We ran vdW-DF-cx on SrCaNi₂C₂ [Fmmm, No. 69] and found that its density of states within about 0.4 eV of the Fermi energy is 0.454 states/eV per atom and its E_mix (ref. CaNiC and SrNiC, both P42/mmc) is 10.40 meV atom⁻¹.
We ran TM on Y₄BiAsO₄ [Cmmm, No. 65] and found that its density of states within about 0.4 eV of the Fermi energy is 0.147 states/eV per atom.
We ran r2SCAN+D3(BJ) on Al₂InSe₂S₂ [Cm, No. 8] and found that its density of states within about 0.4 eV of the Fermi energy is 0.205 states/eV per atom.
When Mo2RuAl9 [P312] is calculated with AM05, the density of states within about 0.4 eV of the Fermi energy is 0.398 states/eV per atom.
We ran LDA on BaSrPd₂Ge₆ [Amm2, No. 38] and found that its density of states within about 0.4 eV of the Fermi energy is 0.330 states/eV per atom and its E_mix (ref. BaPdGe₃ and SrPdGe₃, both I4mm) is 2.006 meV atom⁻¹.
We ran HSE06 on NbTaAl₁₀ [P312, No. 149] and found that its density of states within about 0.4 eV of the Fermi energy is 0.398 states/eV per atom.
We ran optB88-vdW on PdPt₅Sn₂ [I4/mmm, No. 139] and found that its density of states within about 0.4 eV of the Fermi energy is 0.349 states/eV per atom and its E_mix (ref. Pt₃Sn and Pd₃Sn, both Pm-3m) is -12.62 meV atom⁻¹.
When Ge₇Si₃C₄ [R3m, No. 160] is calculated with PBEsol, the density of states within about 0.4 eV of the Fermi energy is 0.187 states/eV per atom.
When Pd₂Au₈InSn [P-1, No. 2] is calculated with optB88-vdW, the density of states within about 0.4 eV of the Fermi energy is 0.319 states/eV per atom.
When MgZn₃Zr₄Rh₄ [I4mm, No. 107] (-2.4% uniaxial strain along [001], other dimensions held) is calculated with optB86b-vdW, the density of states within about 0.4 eV of the Fermi energy is 0.612 states/eV per atom.
When pyrite-type SiP2 [Pa-3] is calculated with HSE06, the density of states within about 0.4 eV of the Fermi energy is 0.079 states/eV per atom.
We ran HSE06+D3(BJ) on VW₃Se₇Te [P3m1, No. 156] and found that its density of states within about 0.4 eV of the Fermi energy is 0.076 states/eV per atom, its spin polarization near E_F is 10.42 % and its maximum spin magnetic moment on a single atom is 1.204 Bohr magnetons.
We ran optB86b-vdW on Zr₂WMo₃N₆ [P312, No. 149] and found that its density of states within about 0.4 eV of the Fermi energy is 0.338 states/eV per atom.
When Y5ScSe3S3 [Cm] is calculated with HSE06, the density of states within about 0.4 eV of the Fermi energy is 0.182 states/eV per atom and the E_mix (ref. Sc₂SeS and Y₂SeS, both R3m) is 18.41 meV atom⁻¹.
We ran PBEsol on MnSi₄ [I4/mmm, No. 139] and found that its density of states within about 0.4 eV of the Fermi energy is 0.508 states/eV per atom, its spin polarization near E_F is -10.64 %, its highest Gamma-point phonon wavenumber of the calculated cell is 447.1 cm^-1 and its maximum spin magnetic moment on a single atom is 0.338 Bohr magnetons.
We ran r2SCAN+rVV10 on WZr3Se4Te4 [P3m1] and found that its density of states within about 0.4 eV of the Fermi energy is 0.407 states/eV per atom.
When La₄Ru₄Si₃Ge [I4mm, No. 107] (at 1 GPa) is calculated with rev-vdW-DF2, the density of states within about 0.4 eV of the Fermi energy is 0.681 states/eV per atom.
When YSi [P2₁/m, No. 11] is calculated with WC, the density of states within about 0.4 eV of the Fermi energy is 0.551 states/eV per atom.
When AlW₂Ti [Imm2, No. 44] is calculated with HSEsol, the density of states within about 0.4 eV of the Fermi energy is 0.459 states/eV per atom.
When BaMnSnSb [Cmcm, No. 63] is calculated with HISS, the density of states within about 0.4 eV of the Fermi energy is 0.252 states/eV per atom, the spin polarization near E_F is 3.84 % and the maximum spin magnetic moment on a single atom is 4.641 Bohr magnetons.
When Si6CSn4Ge [P1] is calculated with PBEsol, the density of states within about 0.4 eV of the Fermi energy is 0.113 states/eV per atom, the highest Gamma-point phonon wavenumber of the calculated cell is 646.3 cm^-1 and the E_mix (ref. Si₆CGe₅ and Si₆CSn₅, both C2) is 21.51 meV atom⁻¹.
When Cu₃Ga [Pm-3m, No. 221] is calculated with MS2, the density of states within about 0.4 eV of the Fermi energy is 0.294 states/eV per atom.
We ran r2SCAN+rVV10 on Ni4Al [I4/m] and found that its density of states within about 0.4 eV of the Fermi energy is 1.268 states/eV per atom.
When Ta₃Co₂Rh₃ [Cmmm, No. 65] is calculated with LDA, the density of states within about 0.4 eV of the Fermi energy is 0.864 states/eV per atom.
When Sr₃Sc₂O₇ [I4/mmm, No. 139] is calculated with PBEsol, the density of states within about 0.4 eV of the Fermi energy is 0.889 states/eV per atom, the G_VRH is 51.19 GPa, the aggregate Young's modulus Y (VRH) is 133.7 GPa, the elastic stiffness c11 is 229.7 GPa, the elastic stiffness c12 is 47.70 GPa and the elastic stiffness c13 is 64.26 GPa.
We ran r²SCAN on Fe₃Mo₃Ge₂ [R32, No. 155] (remark: doubtful: two programs disagree under PBEsol) and found that its density of states within about 0.4 eV of the Fermi energy is 0.692 states/eV per atom and its E_mix (ref. Fe₃Ge and Mo₃Ge, both Pm-3n) is 242.6 meV atom⁻¹.
When AlB₂P₃ [P3m1, No. 156] (at 5 GPa) is calculated with LDA, the density of states within about 0.4 eV of the Fermi energy is 0.145 states/eV per atom.
We ran HSE06 on NbSi2C3 [P63mc] and found that its density of states within about 0.4 eV of the Fermi energy is 0.256 states/eV per atom.
When LaCoSi [P4/nmm, No. 129] is calculated with PBEsol, the density of states within about 0.4 eV of the Fermi energy is 0.688 states/eV per atom, the spin polarization near E_F is 12.38 % and the maximum spin magnetic moment on a single atom is 0.298 Bohr magnetons.
We ran r²SCAN on In5AlN5As [P3m1] and found that its density of states within about 0.4 eV of the Fermi energy is 0.099 states/eV per atom.
We ran r²SCAN on Nb₃VRu₂ [Pm, No. 6] and found that its density of states within about 0.4 eV of the Fermi energy is 0.842 states/eV per atom, its highest Gamma-point phonon wavenumber of the calculated cell is 287.0 cm^-1 and its E_mix (ref. V₂Ru and Nb₂Ru, both I4/mmm) is 36.62 meV atom⁻¹.
We ran optB88-vdW on β-V₂N [P-31m, No. 162] and found that its density of states within about 0.4 eV of the Fermi energy is 0.628 states/eV per atom.